Relaxed structures from a DFT study of a Ga vacancy near the interface of Al2O3 on As-terminated In0.5Ga0.5As(001)

They can include metastable forms and reference structures, such as a clean host or a free molecule. Learned potentials proposed many of the starting structures, and made any amorphous part.

A periodic cell (Al58As56Ga23H4In24O81, charge +3), relaxed in HSE06:
246
Lattice="11.849 0 0 0 11.7451 0 -0.5169 -0.4714 31.2563" pbc="T T T"
As 0.914 0.696 0.232
As 4.16 4.702 0.23
As 7.97 2.048 0.267
As 8.12 7.727 0.277
As 10.65 4.811 0.414
H 5.263 5.729 0.432
As 0.661 6.471 0.514
As 3.458 9.303 0.648
As 9.598 9.673 0.657
In 5.801 8.713 1.537
In 11.808 2.729 1.553
Ga 2.654 11.439 1.592
In 5.722 2.914 1.675
Ga 8.525 -0.02 1.753
Ga 2.625 5.699 1.908
Ga 9.006 5.915 1.865
In 11.696 8.589 1.873
As 4.111 1.279 3.007
As 10.092 1.368 3.113
As 7.383 4.388 3.109
As 4.198 7.181 3.178
As 7.248 10.15 3.215
As 1.408 4.09 3.298
As 1.394 10.109 3.297
As 10.142 7.271 3.512
Ga 8.69 2.813 4.56
In 5.656 11.645 4.625
In 11.589 11.593 4.646
Ga 2.845 2.69 4.655
In 5.722 5.7 4.672
Ga 2.814 8.62 4.653
In 11.713 5.623 4.755
Ga 8.656 8.736 4.753
As 1.42 1.253 6.128
As 7.32 1.342 6.075
As 4.172 4.179 6.144
As 1.453 7.164 6.148
As 4.133 10.134 6.142
As 10.017 4.218 6.158
As 7.296 7.204 6.16
As 10.045 10.166 6.202
In 11.666 2.746 7.546
Ga 8.67 -0.098 7.578
In 5.765 2.759 7.611
Ga 2.795 5.674 7.55
Ga 8.682 5.744 7.594
In 11.684 8.646 7.572
In 5.734 8.691 7.607
Ga 2.761 11.549 7.617
As 1.394 4.247 9.023
As 4.144 7.149 9.03
As 4.14 1.3 9.092
As 10.066 1.317 9.055
As 7.304 4.284 9.092
As 10.088 7.201 9.085
As 1.411 10.074 9.127
As 7.33 10.169 9.084
In 11.648 -0.157 10.512
Ga 2.717 2.777 10.47
Ga 8.702 2.802 10.462
In 11.634 5.646 10.512
In 5.681 5.734 10.549
Ga 2.788 8.534 10.511
Ga 8.741 8.721 10.502
In 5.733 -0.144 10.563
As 1.366 1.375 11.968
As 7.342 1.408 11.979
As 10.032 4.213 12.001
As 7.344 7.197 11.963
As 4.111 10.033 11.994
As 4.075 4.221 12.051
As 1.426 7.038 12.063
As 10.106 10.152 12.051
Ga 2.748 -0.14 13.304
In 6.1 9.023 13.276
Ga 8.814 0.068 13.427
Ga 8.682 5.714 13.399
In -0.174 2.847 13.492
In 5.805 2.846 13.534
In -0.17 8.595 13.491
As 2.916 5.749 13.616
As 4.202 1.189 14.745
As 1.331 10.286 14.779
As 9.991 7.131 14.872
As 7.489 10.421 14.939
As 1.387 4.298 15.048
As 7.306 4.446 15.032
As 10.073 1.513 15.079
Ga 2.807 2.483 16.237
Ga 8.775 8.778 16.236
In 11.481 -0.208 16.442
In 5.724 -0.073 16.458
Ga 8.699 3.027 16.536
In -0.236 5.936 16.539
In 5.661 5.634 16.737
Ga 2.513 9.93 16.894
As 6.473 8.03 17.423
As 4.494 3.512 17.647
As 0.665 8.232 17.633
As 1.873 0.55 17.662
H 8.48 0.446 17.803
As 7.363 1.471 17.879
As 10.454 9.566 17.908
As 4.731 9.738 17.958
As 10.064 4.566 18.24
H 0.812 7.887 19.101
Al 3.031 3.946 19.433
O 1.437 4.665 19.746
O 6.886 5.899 19.745
O 9.62 -0.192 19.769
O 0.037 1.969 19.921
Al -0.127 3.754 19.899
Al 6.928 7.849 19.881
Al 1.582 1.016 20.044
Al 8.645 5.719 19.981
O 6.981 9.62 20.13
O 4.518 0.299 20.322
Al 7.482 1.78 20.392
O 2.791 2.4 20.379
O 8.772 7.491 20.374
Al 10.439 1.085 20.524
O 9.178 2.382 20.519
O 3.85 5.158 20.512
Al 8.362 10.682 20.516
Al 5.654 10.799 20.643
O 6.012 2.771 20.719
Al 4.448 1.89 20.832
Al 5.496 5.749 20.844
O 7.135 0.145 20.98
Al 2.161 5.837 21.041
O 5.477 7.516 21.045
O 1.14 -0.161 21.222
O 2.668 7.512 21.395
O 11.178 3.872 21.612
O 8.74 4.97 21.599
O 0.422 6.38 21.585
Al 9.845 8.241 21.662
O -0.299 8.872 21.824
O 9.149 9.87 21.868
Al 9.356 3.346 22.031
Al 4.171 8.304 22.02
O 4.776 10.012 22.03
O 10.547 0.793 22.286
O 6.239 5.128 22.365
Al 1.105 7.851 22.377
Al 0.647 10.393 22.355
O 7.758 2.518 22.546
O 4.318 2.675 22.496
Al 6.121 3.335 22.462
O 2.02 4.78 22.508
Al 0.213 5.008 22.653
Al 7.913 5.899 22.935
Al 2.731 3.295 22.999
O 9.276 7.163 22.977
O 1.937 9.393 23.016
Al 9.724 10.806 23.252
Al 11.412 1.88 23.378
O 1.247 2.47 23.396
Al 4.8 10.965 23.598
O 5.885 0.762 23.706
O 10.076 3.022 23.689
O 4.122 7.703 23.714
O 11.411 10.721 23.803
O 8.469 0.024 23.995
Al 7.471 1.484 23.992
O 1.251 7.285 24.07
O 3.551 0.501 24.151
O 7.092 7.064 24.214
O 6.119 3.144 24.287
O -0.386 5.167 24.334
O 8.299 4.845 24.384
O 6.141 10.035 24.397
Al 4.654 1.905 24.497
O 9.05 9.444 24.513
Al 8.81 7.717 24.62
Al 2.587 8.561 24.561
O 3.272 3.303 24.717
Al 5.404 7.173 24.797
Al 9.957 4.317 24.929
O 3.774 9.948 24.852
O -0.052 1.374 25.037
Al 7.722 10.464 24.984
Al 6.682 4.597 25.136
Al 1.489 2.342 25.307
O 5.133 5.469 25.287
Al 0.819 6.115 25.336
Al -0.14 -0.324 25.404
Al 3.029 -0.329 25.697
O 7.901 1.657 25.79
Al 3.628 4.627 25.895
O 9.595 6.957 25.934
O 1.357 10.716 25.927
O 2.466 5.876 25.957
Al 5.335 9.83 26.013
O 2.477 1.269 26.318
O 4.97 1.94 26.288
O 0.974 3.641 26.307
O 5.342 8.073 26.325
O 2.227 8.409 26.311
O 10.309 0.008 26.481
O 9.856 3.447 26.456
Al 9.534 1.65 26.601
O 7.129 10.232 26.611
Al 6.58 2.293 26.798
O 6.818 4.059 26.774
O 0.296 6.701 26.922
O 4.422 11.079 26.894
Al 10.576 7.535 27.258
O 11.149 9.231 27.263
Al 1.139 9.526 27.342
O 3.533 3.829 27.499
Al 2.147 6.963 27.493
Al 3.51 2.009 27.579
Al 1.109 3.627 28.036
Al 10.638 10.802 27.997
Al 5.215 7.59 28.062
O 3.842 6.493 28.248
Al 9.699 3.68 28.319
Al 7.712 9.982 28.274
O 9.39 1.903 28.368
Al 6.763 4.818 28.375
O 6.596 6.553 28.442
O 8.431 8.426 28.362
O 0.481 11.102 28.371
O 6.922 1.985 28.454
O 1.874 2.1 28.653
O 11.354 4.074 28.719
O 1.687 5.269 28.731
O 1.789 8.426 28.657
O 9.067 11.081 28.737
Al 4.767 11.183 28.663
O 8.471 4.886 28.773
O 10.345 6.728 28.842
O 4.714 9.127 28.796
O 4.477 1.303 28.921
Al 3.625 4.871 29.013
O 6.565 11.133 29.028
Al 8.448 6.83 29.108
Al 8.017 0.764 29.225
O 2.993 11.011 29.208
O 5.444 4.063 29.251
Al 1.564 0.421 29.365
Al -0.086 5.709 29.362
Al 3.069 9.248 29.593
Al 5.689 2.321 29.719
H 9.489 9.419 30.483

A periodic cell (Al58As56Ga23H4In24O81, charge +2, net moment 1 μB), relaxed in HSE06:
246
Lattice="11.849 0 0 0 11.7451 0 -0.5169 -0.4714 31.2563" pbc="T T T"
As 0.927 0.711 0.238
As 4.166 4.718 0.23
As 7.966 2.053 0.256
As 8.128 7.737 0.28
As 10.668 4.833 0.419
H 5.268 5.749 0.422
As 0.676 6.496 0.511
As 3.469 9.32 0.65
As 9.607 9.685 0.659
In 5.809 8.722 1.547
In 11.822 2.747 1.561
Ga 2.667 11.455 1.6
In 5.735 2.932 1.682
Ga 8.535 -0.005 1.757
Ga 2.636 5.718 1.912
Ga 9.019 5.932 1.871
In 11.708 8.608 1.883
As 4.126 1.296 3.014
As 10.104 1.384 3.118
As 7.398 4.404 3.116
As 4.209 7.196 3.188
As 7.26 10.166 3.22
As 1.422 4.111 3.304
As 1.408 10.127 3.307
As 10.157 7.286 3.519
Ga 8.707 2.83 4.576
In 5.671 11.663 4.64
Ga 2.862 2.713 4.666
In 5.738 5.717 4.685
Ga 2.828 8.64 4.672
In 11.605 11.616 4.66
In 11.73 5.643 4.773
Ga 8.669 8.751 4.765
As 1.436 1.284 6.135
As 7.334 1.361 6.087
As 4.192 4.197 6.157
As 10.037 4.234 6.173
As 1.471 7.181 6.166
As 7.309 7.221 6.171
As 4.149 10.155 6.157
As 10.06 10.184 6.208
Ga 8.686 -0.082 7.593
In 5.786 2.779 7.637
In 11.692 2.774 7.579
Ga 2.816 5.69 7.578
Ga 8.696 5.76 7.615
In 5.745 8.7 7.63
In 11.699 8.667 7.592
Ga 2.779 11.586 7.631
As 4.157 1.33 9.118
As 10.084 1.335 9.065
As 1.419 4.271 9.058
As 7.323 4.304 9.118
As 4.154 7.168 9.057
As 10.104 7.216 9.095
As 1.426 10.116 9.123
As 7.344 10.184 9.091
In 11.666 -0.133 10.535
Ga 2.746 2.811 10.527
Ga 8.735 2.822 10.49
Ga 2.775 8.566 10.524
Ga 8.757 8.738 10.517
In 5.751 -0.13 10.581
In -0.17 5.706 10.552
In 5.69 5.749 10.588
As 1.388 1.384 11.995
As 7.374 1.403 11.986
As 10.084 4.23 12.013
As 7.375 7.205 11.971
As 4.128 10.047 11.999
As 4.134 4.225 12.122
As 1.466 7.097 12.082
As 10.124 10.167 12.061
Ga 2.764 -0.142 13.337
In 6.091 8.996 13.302
Ga 8.831 0.064 13.444
Ga 8.694 5.692 13.414
In -0.131 2.868 13.536
In -0.162 8.598 13.497
In 5.869 2.833 13.569
As 2.99 5.713 13.77
As 4.203 1.209 14.762
As 1.356 10.268 14.81
As 9.992 7.132 14.882
As 7.505 10.397 14.942
As 7.283 4.497 15.047
As 10.081 1.526 15.087
As 1.439 4.251 15.151
In 5.191 5.772 16.216
Ga 8.703 8.714 16.289
In 11.471 -0.229 16.441
In 5.722 -0.098 16.422
Ga 2.85 2.435 16.363
Ga 8.688 3.077 16.517
In -0.226 5.922 16.538
Ga 2.52 9.914 16.951
As 6.401 7.927 17.402
As 4.538 3.602 17.638
As 1.848 0.505 17.699
As 0.656 8.218 17.651
H 8.473 0.46 17.757
As 7.352 1.484 17.813
As 10.437 9.547 17.909
As 4.774 9.732 17.957
As 10.066 4.564 18.243
H 0.794 7.868 19.119
Al 3.034 3.943 19.409
O 1.433 4.653 19.747
O 9.593 -0.195 19.755
O 6.898 5.889 19.778
O 0.026 1.952 19.929
Al -0.13 3.739 19.891
Al 6.912 7.813 19.857
Al 8.651 5.708 19.979
Al 1.583 1.007 20.062
O 6.975 9.58 20.121
O 4.478 0.29 20.33
Al 7.463 1.746 20.286
O 2.785 2.406 20.389
O 8.783 7.48 20.361
Al 10.417 1.075 20.512
O 9.146 2.361 20.518
O 3.84 5.139 20.53
Al 8.339 10.659 20.492
Al 5.615 10.765 20.573
O 6.024 2.746 20.718
Al 4.447 1.887 20.822
Al 5.491 5.729 20.84
O 7.102 0.127 20.914
Al 2.155 5.82 21.039
O 5.46 7.495 21.041
O 1.139 -0.157 21.253
O 2.653 7.499 21.396
O 11.173 3.846 21.609
O 8.748 4.957 21.602
O 0.409 6.367 21.585
Al 9.835 8.236 21.649
O -0.307 8.864 21.826
O 9.14 9.869 21.856
Al 9.338 3.324 22.028
Al 4.164 8.288 22.007
O 4.763 9.997 22.008
O 10.528 0.774 22.28
O 6.238 5.11 22.369
Al 1.094 7.836 22.374
Al 0.642 10.38 22.359
O 4.325 2.662 22.494
Al 6.134 3.315 22.458
O 2.008 4.772 22.514
O 7.767 2.526 22.592
Al 0.2 4.991 22.645
Al 7.911 5.885 22.923
Al 2.73 3.282 22.972
O 9.266 7.158 22.968
O 1.928 9.38 23.018
Al 9.722 10.817 23.227
Al 11.414 1.867 23.357
O 1.25 2.452 23.379
Al 4.797 10.956 23.571
O 5.885 0.75 23.712
O 10.083 3.007 23.684
O 4.114 7.695 23.71
O 11.402 10.713 23.802
O 8.466 0.014 23.996
Al 7.47 1.473 23.998
O 3.548 0.493 24.139
O 1.244 7.276 24.072
O 7.086 7.047 24.215
O 6.101 3.14 24.294
O -0.394 5.158 24.33
O 8.299 4.839 24.383
O 6.134 10.017 24.38
Al 4.65 1.9 24.484
O 9.045 9.432 24.502
Al 8.805 7.707 24.61
Al 2.583 8.551 24.553
O 3.258 3.296 24.704
Al 5.398 7.168 24.79
O 3.768 9.942 24.843
Al 9.953 4.3 24.917
O -0.049 1.368 25.021
Al 7.716 10.446 24.965
Al 6.675 4.598 25.121
Al 1.49 2.34 25.288
O 5.122 5.466 25.284
Al 0.814 6.1 25.329
Al -0.143 -0.326 25.395
Al 3.025 -0.333 25.683
O 7.898 1.652 25.793
Al 3.62 4.618 25.881
O 9.588 6.96 25.934
O 1.351 10.714 25.927
O 2.462 5.871 25.955
Al 5.326 9.825 25.995
O 2.471 1.264 26.307
O 4.96 1.936 26.284
O 0.971 3.636 26.295
O 5.336 8.069 26.319
O 2.225 8.408 26.307
O 10.312 0.01 26.481
O 9.854 3.44 26.452
Al 9.529 1.646 26.598
O 7.121 10.228 26.597
Al 6.572 2.297 26.785
O 6.814 4.062 26.765
O 0.295 6.695 26.916
O 4.417 11.074 26.884
Al 10.577 7.531 27.25
O 11.147 9.228 27.263
Al 1.137 9.526 27.338
O 3.525 3.826 27.49
Al 2.144 6.962 27.484
Al 3.505 2.005 27.567
Al 1.106 3.625 28.025
Al 10.635 10.8 27.992
Al 5.21 7.588 28.055
O 3.837 6.492 28.245
Al 9.694 3.68 28.309
Al 7.705 9.984 28.259
O 9.385 1.903 28.366
O 6.916 1.988 28.443
Al 6.76 4.817 28.365
O 6.59 6.552 28.441
O 8.418 8.429 28.365
O 0.475 11.098 28.376
O 1.868 2.097 28.644
O 11.35 4.073 28.711
O 1.684 5.262 28.728
O 1.787 8.424 28.654
O 9.061 11.081 28.726
Al 4.762 11.181 28.651
O 8.467 4.884 28.769
O 10.341 6.727 28.836
O 4.711 9.125 28.792
O 4.471 1.301 28.914
Al 3.619 4.869 29.005
O 6.56 11.135 29.014
Al 8.443 6.832 29.105
Al 8.01 0.766 29.215
O 5.438 4.062 29.24
O 2.989 11.009 29.198
Al 1.56 0.421 29.361
Al -0.091 5.706 29.361
Al 3.067 9.247 29.589
Al 5.684 2.32 29.709
H 9.498 9.431 30.485

A periodic cell (Al58As56Ga23H4In24O81, charge +1), relaxed in HSE06:
246
Lattice="11.849 0 0 0 11.7451 0 -0.5169 -0.4714 31.2563" pbc="T T T"
As 0.921 0.697 0.225
As 4.153 4.689 0.217
As 7.968 2.05 0.26
As 8.115 7.717 0.272
As 10.631 4.777 0.408
H 5.259 5.71 0.442
As 0.639 6.445 0.517
As 3.451 9.292 0.638
As 9.593 9.661 0.662
In 11.792 2.706 1.573
In 5.78 8.686 1.56
Ga 2.64 11.419 1.603
In 5.711 2.889 1.688
Ga 8.516 11.709 1.762
Ga 2.613 5.673 1.908
Ga 8.993 5.89 1.862
In 11.679 8.561 1.893
As 4.099 1.253 3.017
As 10.081 1.339 3.127
As 7.37 4.365 3.115
As 4.183 7.146 3.188
As 7.24 10.128 3.218
As 1.401 4.067 3.303
As 1.383 10.083 3.305
As 10.125 7.235 3.519
Ga 8.673 2.783 4.583
In 5.641 11.612 4.647
Ga 2.831 2.666 4.679
In 5.704 5.663 4.698
Ga 2.799 8.59 4.676
In 11.576 11.559 4.675
In 11.704 5.594 4.778
Ga 8.638 8.7 4.774
As 1.41 1.224 6.141
As 7.302 1.309 6.089
As 4.162 4.139 6.169
As 10.007 4.183 6.167
As 1.441 7.132 6.168
As 7.272 7.175 6.174
As 4.119 10.098 6.156
As 10.03 10.126 6.217
In 11.651 2.711 7.578
Ga 2.791 5.648 7.59
Ga 8.662 5.705 7.616
In 11.66 8.6 7.616
Ga 2.748 11.517 7.648
Ga 8.645 11.602 7.605
In 5.733 2.693 7.659
In 5.708 8.649 7.652
As 1.39 4.206 9.038
As 4.138 1.214 9.146
As 10.05 1.271 9.065
As 7.28 4.241 9.094
As 4.122 7.118 9.077
As 10.047 7.161 9.104
As 1.398 10.039 9.138
As 7.309 10.132 9.105
Ga 2.712 2.725 10.498
Ga 8.678 2.758 10.476
In 11.617 5.615 10.518
In 11.633 11.543 10.541
In 5.713 5.726 10.594
Ga 2.793 8.55 10.582
Ga 8.679 8.667 10.561
In 5.704 11.477 10.672
As 1.363 1.311 11.986
As 7.311 1.363 11.982
As 4.069 4.187 12.042
As 10.028 4.165 11.984
As 7.28 7.231 12.031
As 1.376 7.033 12.057
As 4.177 9.886 12.129
As 10.084 10.107 12.06
Ga 8.644 5.677 13.346
Ga 2.765 11.517 13.308
Ga 8.706 -0.05 13.442
In 11.613 2.753 13.496
In -0.211 8.561 13.547
In 5.812 2.834 13.556
As 2.833 5.68 13.607
In 5.649 8.359 13.832
As 4.168 1.189 14.741
As 1.349 10.234 14.822
As 7.36 10.229 14.837
As 9.909 7.115 14.893
As 1.308 4.218 15.032
As 7.252 4.514 15.008
As 9.986 1.445 15.068
In 5.301 6.213 15.91
In 5.759 -0.114 16.346
Ga 2.865 2.549 16.276
Ga 8.686 8.782 16.307
In 11.479 -0.222 16.434
Ga 8.663 3.099 16.476
In -0.249 5.933 16.487
Ga 2.551 9.944 16.974
As 4.467 3.987 17.394
As 6.48 8.009 17.53
As 1.87 0.571 17.644
As 0.678 8.211 17.634
H 8.426 0.51 17.76
As 7.308 1.537 17.774
As 10.468 9.554 17.907
As 4.827 9.804 18.002
As 10.076 4.59 18.238
H 0.789 7.819 19.096
Al 3.064 4.045 19.306
O 9.607 -0.143 19.742
O 1.454 4.709 19.744
O 6.937 5.925 19.811
O 0.051 2 19.917
Al -0.103 3.788 19.879
Al 6.957 7.858 19.919
Al 1.62 1.058 20.007
Al 8.689 5.747 19.981
Al 7.465 1.798 20.224
O 7.003 9.618 20.202
O 2.845 2.476 20.256
O 4.474 0.34 20.38
O 8.822 7.517 20.384
Al 10.434 1.13 20.49
O 9.148 2.405 20.512
O 3.868 5.178 20.512
Al 8.357 10.718 20.496
Al 5.618 10.806 20.555
O 6.037 2.801 20.706
Al 4.454 1.951 20.811
Al 5.516 5.763 20.839
O 7.112 0.191 20.881
Al 2.183 5.856 21.027
O 5.49 7.523 21.078
O 1.183 -0.09 21.234
O 2.678 7.535 21.395
O 11.204 3.873 21.611
O 8.786 5.001 21.614
O 0.425 6.413 21.584
Al 9.87 8.289 21.651
O -0.27 8.918 21.811
O 9.182 9.928 21.852
Al 9.354 3.361 22.024
Al 4.186 8.327 22.009
O 4.776 10.035 22.008
O 10.552 0.828 22.265
Al 0.683 10.436 22.331
O 6.261 5.148 22.38
Al 1.12 7.883 22.362
O 4.328 2.719 22.481
Al 6.152 3.355 22.451
O 2.03 4.831 22.52
O 7.786 2.584 22.609
Al 0.217 5.037 22.638
Al 7.938 5.929 22.923
Al 2.757 3.353 22.992
O 9.297 7.207 22.974
O 1.959 9.429 23.006
Al 9.76 10.889 23.207
Al 11.445 1.925 23.335
O 1.282 2.508 23.379
Al 4.815 11.002 23.557
O 5.903 0.797 23.705
O 10.106 3.051 23.684
O 4.13 7.737 23.716
O 11.436 10.763 23.782
O 8.492 0.063 23.988
Al 7.488 1.516 23.994
O 3.568 0.539 24.14
O 1.26 7.335 24.067
O 7.11 7.098 24.214
O 6.105 3.182 24.293
O -0.373 5.202 24.329
O 8.318 4.886 24.392
O 6.156 10.069 24.372
Al 4.67 1.941 24.486
Al 2.605 8.6 24.544
O 9.077 9.481 24.502
Al 8.83 7.758 24.609
O 3.286 3.341 24.716
Al 5.421 7.212 24.786
O 3.792 9.988 24.838
Al 9.972 4.341 24.915
O -0.023 1.407 25
Al 7.743 10.489 24.951
Al 6.69 4.637 25.116
Al 1.51 2.375 25.286
O 5.143 5.513 25.29
Al 0.828 6.16 25.319
Al -0.118 -0.283 25.377
Al 3.047 -0.294 25.679
O 7.913 1.688 25.793
Al 3.642 4.665 25.888
O 9.607 7.006 25.936
O 1.372 10.751 25.916
O 2.47 5.906 25.951
Al 5.35 9.871 25.985
O 2.49 1.3 26.31
O 4.979 1.966 26.287
O 0.986 3.658 26.302
O 5.356 8.115 26.316
O 2.248 8.446 26.301
O 10.342 0.056 26.473
O 9.872 3.479 26.451
Al 9.547 1.686 26.593
O 7.148 10.267 26.586
Al 6.589 2.332 26.788
O 6.825 4.096 26.761
O 0.311 6.742 26.911
O 4.434 11.107 26.887
Al 10.591 7.573 27.254
O 11.166 9.268 27.262
Al 1.157 9.563 27.329
O 3.546 3.862 27.492
Al 2.158 7 27.478
Al 3.524 2.04 27.569
Al 1.123 3.654 28.028
Al 5.224 7.625 28.048
Al 10.661 10.845 27.985
O 3.852 6.525 28.239
Al 7.73 10.016 28.247
Al 9.71 3.712 28.314
O 9.402 1.935 28.361
O 6.933 2.026 28.448
Al 6.773 4.853 28.359
O 6.605 6.588 28.426
O 8.443 8.459 28.359
O 0.505 11.137 28.363
O 1.804 8.461 28.645
O 1.889 2.13 28.651
O 11.367 4.103 28.71
O 1.698 5.298 28.725
O 9.084 11.114 28.718
Al 4.781 11.212 28.652
O 8.482 4.921 28.757
O 10.361 6.759 28.837
O 4.726 9.157 28.795
O 4.491 1.334 28.913
Al 3.634 4.902 29.007
O 6.581 11.163 29.003
Al 8.458 6.861 29.102
Al 8.026 0.795 29.214
O 5.457 4.101 29.244
O 3.013 11.041 29.212
Al 1.582 0.451 29.368
Al -0.074 5.735 29.36
Al 3.082 9.276 29.593
Al 5.699 2.356 29.717
H 9.488 9.416 30.49

A periodic cell (Al58As56Ga23H4In24O81, charge +1), relaxed in HSE06:
246
Lattice="11.849 0 0 0 11.7451 0 -0.5169 -0.4714 31.2563" pbc="T T T"
As 0.926 0.769 0.247
As 7.957 2.096 0.239
As 4.172 4.768 0.226
As 8.128 7.782 0.282
As 10.697 4.914 0.42
H 5.278 5.8 0.381
As 0.708 6.574 0.506
As 9.61 9.732 0.648
As 3.475 9.384 0.657
In -0.011 2.82 1.565
In 5.814 8.782 1.557
Ga 2.679 11.525 1.603
Ga 8.545 0.051 1.75
In 5.747 2.997 1.681
Ga 2.659 5.791 1.912
Ga 9.033 5.996 1.874
In 11.722 8.681 1.876
As 4.14 1.368 3.011
As 10.113 1.448 3.105
As 7.414 4.467 3.109
As 4.225 7.263 3.195
As 7.271 10.233 3.215
As 1.444 4.191 3.3
As 1.421 10.197 3.304
As 10.176 7.356 3.51
In 5.691 -0.004 4.639
Ga 8.722 2.894 4.575
In 11.623 -0.053 4.66
Ga 2.881 2.793 4.666
In 5.759 5.786 4.687
Ga 2.84 8.715 4.678
In 11.757 5.728 4.775
Ga 8.693 8.823 4.761
As 1.45 1.373 6.121
As 7.35 1.436 6.091
As 10.067 4.301 6.148
As 4.155 10.245 6.145
As 4.21 4.275 6.157
As 1.474 7.278 6.18
As 7.335 7.292 6.156
As 10.079 10.259 6.201
Ga 2.794 -0.056 7.628
Ga 8.713 -0.008 7.599
In 11.705 2.848 7.585
Ga 2.819 5.77 7.575
Ga 8.73 5.823 7.593
In 5.77 8.793 7.598
In 11.713 8.773 7.634
In 5.796 2.854 7.652
As 4.173 7.268 9.002
As 4.166 1.409 9.131
As 10.111 1.407 9.078
As 1.438 4.334 9.057
As 7.394 4.35 9.094
As 10.107 7.282 9.084
As 1.419 10.285 9.137
As 7.364 10.263 9.069
Ga 2.858 8.757 10.446
Ga 8.779 2.877 10.538
In 11.648 5.736 10.534
In 5.775 5.864 10.477
Ga 8.749 8.804 10.515
In 5.805 -0.036 10.581
Ga 2.765 2.889 10.565
In -0.133 0.062 10.65
As 1.457 7.277 11.889
As 7.341 7.315 11.937
As 4.202 10.166 11.949
As 7.395 1.474 12.039
As 4.21 4.38 11.995
As 10.13 10.244 12.018
As 10.141 4.249 12.084
As 1.362 1.642 12.192
Ga 2.751 -0.097 13.263
Ga 8.651 5.76 13.314
As 2.609 5.69 13.377
Ga 8.823 0.043 13.496
In -0.198 8.656 13.455
In 5.797 8.736 13.484
In 5.819 2.917 13.58
In -0.129 3.173 13.991
As 4.231 1.176 14.736
As 4.05 7.124 14.743
As 1.427 10.235 14.734
As 9.977 7.117 14.79
As 7.502 10.239 14.857
As 7.404 4.411 15.042
As 10.171 1.369 15.205
In 11.527 5.396 16.065
Ga 2.79 8.775 16.157
Ga 8.794 8.677 16.284
In 5.72 11.435 16.332
In 5.533 5.688 16.407
Ga 8.726 2.918 16.579
In -0.124 11.373 16.555
Ga 3.141 1.9 16.735
As 0.736 7.665 17.209
As 6.539 7.911 17.447
As 4.498 3.583 17.709
As 4.6 9.517 17.74
H 8.402 0.332 17.791
As 7.269 1.343 17.799
As 10.727 9.241 17.836
As 2.096 0.118 17.918
As 10.002 4.528 18.21
H 1.128 7.33 18.635
Al 2.987 3.927 19.443
O 9.651 11.432 19.711
O 1.389 4.628 19.766
O 6.852 5.88 19.804
O -0.007 1.916 19.913
Al -0.183 3.71 19.85
Al 6.89 7.819 19.873
Al 8.61 5.686 19.954
Al 1.553 0.988 20.089
O 6.929 9.604 20.132
Al 7.436 1.716 20.236
O 4.571 0.297 20.326
O 8.747 7.464 20.381
Al 10.398 1.008 20.485
O 9.12 2.286 20.515
O 2.759 2.4 20.461
O 3.803 5.142 20.545
Al 8.355 10.63 20.479
O 6.043 2.741 20.725
Al 5.68 10.804 20.707
Al 4.455 1.899 20.794
Al 5.454 5.734 20.864
O 7.176 0.123 20.988
Al 2.114 5.817 21.039
O 5.431 7.503 21.065
O 1.111 -0.119 21.345
O 2.622 7.493 21.41
O 11.14 3.821 21.581
O 8.725 4.928 21.583
O 0.376 6.358 21.599
Al 9.823 8.209 21.653
O -0.327 8.856 21.849
O 9.115 9.837 21.862
Al 9.322 3.29 22.003
Al 4.127 8.294 22.018
O 4.747 10.006 22.046
O 10.486 0.719 22.27
O 6.218 5.104 22.384
Al 1.068 7.824 22.389
Al 0.619 10.369 22.388
O 4.334 2.648 22.492
Al 6.136 3.306 22.462
O 1.98 4.757 22.51
O 7.764 2.533 22.629
Al 0.171 4.955 22.625
Al 2.711 3.251 22.917
Al 7.905 5.859 22.908
O 9.248 7.133 22.975
O 1.914 9.37 23.033
Al 9.7 10.807 23.219
Al 11.404 1.819 23.327
O 1.228 2.436 23.352
Al 4.771 10.955 23.609
O 5.869 0.74 23.728
O 10.086 2.973 23.662
O 4.09 7.699 23.722
O 11.37 10.689 23.826
O 8.451 -0.004 24.016
Al 7.46 1.456 24.002
O 3.529 0.494 24.149
O 1.222 7.272 24.087
O 7.065 7.012 24.232
O 6.079 3.143 24.303
O 11.433 5.141 24.315
O 8.296 4.822 24.373
O 6.111 10.006 24.399
Al 4.63 1.909 24.473
O 9.013 9.407 24.507
Al 8.781 7.683 24.615
Al 2.56 8.543 24.567
O 3.226 3.289 24.675
Al 5.374 7.163 24.795
Al 9.943 4.262 24.89
O 3.743 9.942 24.864
O -0.054 1.351 25.003
Al 7.697 10.428 24.978
Al 6.659 4.615 25.103
Al 1.477 2.342 25.26
O 5.093 5.462 25.281
Al 0.792 6.075 25.325
Al -0.163 -0.331 25.404
Al 3.002 -0.327 25.695
O 7.877 1.65 25.795
Al 3.592 4.609 25.859
O 1.332 10.716 25.946
O 2.443 5.87 25.953
O 9.558 6.959 25.951
Al 5.305 9.823 26.015
O 2.445 1.272 26.305
O 4.932 1.951 26.28
O 0.95 3.641 26.271
O 5.317 8.065 26.325
O 2.205 8.408 26.321
O 9.842 3.428 26.439
O 10.297 0.015 26.491
Al 9.503 1.641 26.601
O 7.098 10.228 26.612
Al 6.547 2.316 26.767
O 6.806 4.079 26.751
O 0.275 6.69 26.907
O 4.402 11.088 26.889
Al 10.565 7.527 27.248
O 11.127 9.228 27.271
Al 1.118 9.526 27.351
O 3.495 3.832 27.479
Al 2.119 6.957 27.485
Al 3.482 2.013 27.561
Al 1.087 3.634 28.005
Al 10.611 10.8 28
Al 5.19 7.591 28.06
O 3.816 6.499 28.248
Al 9.675 3.687 28.291
Al 7.678 9.994 28.276
O 9.361 1.913 28.365
O 6.89 1.995 28.424
Al 6.745 4.826 28.354
O 6.574 6.56 28.449
O 8.396 8.442 28.381
O 0.448 11.099 28.392
O 1.843 2.108 28.634
O 11.33 4.077 28.695
O 1.66 5.266 28.721
O 1.767 8.425 28.664
O 9.036 11.095 28.729
Al 4.74 11.199 28.655
O 8.45 4.887 28.766
O 10.323 6.733 28.838
O 4.691 9.132 28.787
O 4.445 1.315 28.915
Al 3.599 4.874 28.995
O 6.535 11.149 29.026
Al 8.429 6.843 29.113
Al 7.987 0.785 29.211
O 5.417 4.07 29.219
O 2.964 11.019 29.186
Al 1.538 0.435 29.359
Al -0.12 5.702 29.376
Al 3.048 9.259 29.589
Al 5.668 2.333 29.698
H 9.497 9.469 30.472
